Calculated properties

1. BiSb₃Se₂Te₄(010) in #8, 4.2 Å thick: PBE+D3(BJ) conduction band minimum below the vacuum level 3.51 eV
2. ZnI2 in P42/nmc, sheet, 1 layer: LDA conduction band minimum below the vacuum level 3.29 eV
3. zinc-blende SiGe in F-43m, (110) surface, 6.0 Å film, hydrogen-capped: LDA conduction band minimum below the vacuum level 2.99 eV
4. Si₂Se₃S, sheet: PBE conduction band minimum below the vacuum level 3.22 eV
5. CdZnTe₂ (cadmium zinc telluride) in #8, (010)-oriented surface, 8.8 Å thick: HSE06@PBE conduction band minimum below the vacuum level 3.41 eV
6. chalcopyrite CuInSe₂(110) in #122, 8.2 Å thick: PBEsol conduction band minimum below the vacuum level 4.39 eV [experiment: CuInSe2 (chalcopyrite, I-42d): electron affinity = 4.6 eV (p-type)]
7. BiSbSeTe₂, neutral V_Te center (next to 2 Bi and 1 Sb) in a sheet, 20-atom simulation cell: r²SCAN (remark: doubtful) conduction band minimum below the vacuum level 4.32 eV
8. PtS₂ (platinum sulfide) in #164, sheet, 3L: PBE+D3(BJ) conduction band minimum below the vacuum level 4.81 eV
9. SiO₂, (110) film, thickness ≈ 11 Å, S substituted for the outermost O: r²SCAN conduction band minimum below the vacuum level 3.85 eV
10. MgZnTe₂ (magnesium zinc telluride) in #156, (112̄0)-oriented surface, 8.8 Å thick: HSE06@PBE conduction band minimum below the vacuum level 3.01 eV
11. BaSrCl4 in P4/mmm, (101) surface, 12.3 Å film: HSE06@PBE conduction band minimum below the vacuum level 1.59 eV
12. HfWO4 in P21/c, (001) surface, 7.7 Å film: LDA conduction band minimum below the vacuum level 4.24 eV
13. MgGeO₂(001) in #62, 10.1 Å thick: r²SCAN conduction band minimum below the vacuum level 3.53 eV
14. K₄HgP₂ (potassium mercury phosphide) in #166, (112̄0)-oriented surface, 5.6 Å thick: r²SCAN conduction band minimum below the vacuum level 1.27 eV
15. In₂GaAlSb₄ (indium gallium aluminum antimonide) in #8, (010)-oriented surface, 9.1 Å thick: PW91 conduction band minimum below the vacuum level 3.71 eV
16. NaLiS₂ (sodium lithium sulfide) in #12, (010)-oriented surface, 4.6 Å thick: PBE conduction band minimum below the vacuum level 3.29 eV
17. CdHgSSe(112̄0) in #160, 8.5 Å thick: revPBE+D3(BJ) conduction band minimum below the vacuum level 4.50 eV
18. HfZrO₄ (hafnium zirconium oxide) in #11, (010)-oriented surface, 5.4 Å thick: LAK conduction band minimum below the vacuum level 2.44 eV
19. Li₂TaNbO₆ (lithium tantalum niobium oxide) in #148, (112̄0)-oriented surface, 10.3 Å thick: HSE06@PBE conduction band minimum below the vacuum level 3.02 eV
20. Ge2Sc2Se2Te3 in Cm, (010) surface, 5.7 Å film: HSE06 conduction band minimum below the vacuum level 3.24 eV
21. BN in #187, sheet, 2L: LDA (remark: doubtful) conduction band minimum below the vacuum level 1.81 eV [experiment: BN (cubic, F-43m): electron affinity = -0.3 eV]
22. Ge₃SSeTe(112̄0) in #156, 5.9 Å thick: LDA conduction band minimum below the vacuum level 4.40 eV
23. β-RuP₄(010) in #2, 13.2 Å thick: PBE conduction band minimum below the vacuum level 5.02 eV
24. GeSi₂(100) in #119, H-capped slab of thickness 7.9 Å: rev-vdW-DF2 conduction band minimum below the vacuum level 3.62 eV